DFT results

CaAu2GaAl (P4/nmm), (100) surface, 8.6 Å film
functional: r2SCAN
mean nearest-neighbour distance: 2.674 angstrom
extent of the slab's atomic coordinates along the surface normal: 7.442 angstrom
minimum distance between any two atoms: 2.526 angstrom

(010)-oriented monoclinic MgCd3HgTe5 surface (No. 8), 6.9 Å slab
functional: r2SCAN
mean nearest-neighbour distance: 2.780 angstrom
extent of the slab's atomic coordinates along the surface normal: 5.108 angstrom
minimum distance between any two atoms: 2.735 angstrom

(001)-oriented orthorhombic Ti2IrRh surface (No. 63), 6.4 Å slab
functional: r2SCAN
mean nearest-neighbour distance: 2.563 angstrom
extent of the slab's atomic coordinates along the surface normal: 4.318 angstrom
minimum distance between any two atoms: 2.512 angstrom

Ba2SrCa (R3m), (11-20) surface, 6.2 Å film
functional: r2SCAN
mean nearest-neighbour distance: 4.130 angstrom
extent of the slab's atomic coordinates along the surface normal: 4.680 angstrom
minimum distance between any two atoms: 3.794 angstrom

Na3CrO4, slab model of the (100) surface, ca. 10 Å thick, in the ordered crystal's own setting, outermost O sites occupied by S
functional: PBEsol
mean nearest-neighbour distance: 1.978 angstrom
thickness excluding van der Waals radii: 9.490 angstrom
minimum distance d_min from a substitution site to any atom in the rest of the slab: 2.166 angstrom

Sr2RuGa3 (P63/mmc), (10-10) surface, 9.9 Å film
functional: r2SCAN
mean nearest-neighbour distance: 2.767 angstrom
extent of the slab's atomic coordinates along the surface normal: 8.469 angstrom
minimum distance between any two atoms: 2.523 angstrom

(100)-oriented tetragonal MgYSn2 surface (No. 139), 4.5 Å slab
functional: r2SCAN
mean nearest-neighbour distance: 3.134 angstrom
extent of the slab's atomic coordinates along the surface normal: 2.499 angstrom
minimum distance between any two atoms: 3.087 angstrom

K2N2Cl, slab model of the (010) surface, ca. 8 Å thick, in the ordered crystal's own setting, outermost K sites occupied by Rb
functional: PBEsol
mean nearest-neighbour distance: 2.173 angstrom
thickness excluding van der Waals radii: 6.595 angstrom
minimum distance d_min from a substitution site to any atom in the rest of the slab: 2.798 angstrom

HgAlSCl (P3m1), (11-20) surface, 3.6 Å film
functional: HSE06
mean nearest-neighbour distance: 2.559 angstrom
extent of the slab's atomic coordinates along the surface normal: 2.437 angstrom
minimum distance between any two atoms: 2.201 angstrom

trigonal Rb2HfF6 (rubidium hexafluorohafnate) (No. 164), (11-20) facet, 6.1 Å slab
functional: r2SCAN
mean nearest-neighbour distance: 2.162 angstrom
extent of the slab's atomic coordinates along the surface normal: 5.417 angstrom
minimum distance between any two atoms: 1.947 angstrom

Y2Ni2Sn, slab model of the (100) surface, ca. 7 Å thick, in the ordered crystal's own setting, outermost Ni sites occupied by Cu
functional: PBEsol
mean nearest-neighbour distance: 2.626 angstrom
thickness excluding van der Waals radii: 5.960 angstrom
minimum distance d_min from a substitution site to any atom in the rest of the slab: 2.458 angstrom

(11-20)-oriented trigonal CaLaPd2As2 surface (No. 164), 6.4 Å slab
functional: r2SCAN
mean nearest-neighbour distance: 2.656 angstrom
extent of the slab's atomic coordinates along the surface normal: 4.567 angstrom
minimum distance between any two atoms: 2.453 angstrom

(110)-oriented tetragonal Co5Pt4Ni4 surface (No. 87), 13.0 Å slab
functional: r2SCAN
mean nearest-neighbour distance: 2.472 angstrom
extent of the slab's atomic coordinates along the surface normal: 12.31 angstrom
minimum distance between any two atoms: 2.406 angstrom

(101)-oriented tetragonal IrAuSn4 surface (No. 123), 3.8 Å slab
functional: r2SCAN
mean nearest-neighbour distance: 2.706 angstrom
extent of the slab's atomic coordinates along the surface normal: 2.055 angstrom
minimum distance between any two atoms: 2.636 angstrom

In3Ga5Se4S4 (Pm), sheet, 1 layer
functional: r²SCAN+D3(BJ)
mean nearest-neighbour distance: 2.416 angstrom
thickness excluding van der Waals radii: 5.322 angstrom
unit cell dimension a: 3.757 angstrom
unit-cell edge length b: 13.06 angstrom

AuIn2 (Fm-3m), (311) surface, 5.9 Å film
functional: r2SCAN
mean nearest-neighbour distance: 2.755 angstrom
extent of the slab's atomic coordinates along the surface normal: 4.761 angstrom
minimum distance between any two atoms: 2.682 angstrom

(100)-oriented monoclinic V5Pd7 surface (No. 12), 8.1 Å slab
functional: r2SCAN
mean nearest-neighbour distance: 2.575 angstrom
extent of the slab's atomic coordinates along the surface normal: 6.998 angstrom
minimum distance between any two atoms: 2.484 angstrom

PdNiSn, slab model of the (010) surface, ca. 9 Å thick, in the ordered crystal's own setting, outermost Pd sites occupied by Au
functional: PBEsol
mean nearest-neighbour distance: 2.575 angstrom
thickness excluding van der Waals radii: 7.788 angstrom
minimum distance d_min from a substitution site to any atom in the rest of the slab: 2.656 angstrom

(100)-oriented tetragonal SrRh2SiAs surface (No. 107), 6.2 Å slab
functional: r2SCAN
mean nearest-neighbour distance: 2.497 angstrom
extent of the slab's atomic coordinates along the surface normal: 4.787 angstrom
minimum distance between any two atoms: 2.254 angstrom

(001)-oriented tetragonal IrCo8 surface (No. 139), 3.5 Å slab
functional: PBEsol
mean nearest-neighbour distance: 2.328 angstrom
extent of the slab's atomic coordinates along the surface normal: 1.647 angstrom
minimum distance between any two atoms: 2.308 angstrom

(001)-oriented monoclinic Nb10Mo surface (No. 12), 12.3 Å slab
functional: r2SCAN
mean nearest-neighbour distance: 2.712 angstrom
extent of the slab's atomic coordinates along the surface normal: 11.15 angstrom
minimum distance between any two atoms: 2.528 angstrom

(11-20)-oriented rhombohedral La2RhSe surface (No. 166), 6.2 Å slab
functional: r2SCAN
mean nearest-neighbour distance: 2.835 angstrom
extent of the slab's atomic coordinates along the surface normal: 4.631 angstrom
minimum distance between any two atoms: 2.732 angstrom

(100)-oriented tetragonal Al5P4Sb surface (No. 82), 13.3 Å slab
functional: HSE06
mean nearest-neighbour distance: 2.371 angstrom
extent of the slab's atomic coordinates along the surface normal: 12.37 angstrom
minimum distance between any two atoms: 2.293 angstrom

(11-20)-oriented rhombohedral SrMgZn2 surface (No. 166), 9.2 Å slab
functional: PBEsol
mean nearest-neighbour distance: 2.788 angstrom
extent of the slab's atomic coordinates along the surface normal: 7.406 angstrom
minimum distance between any two atoms: 2.583 angstrom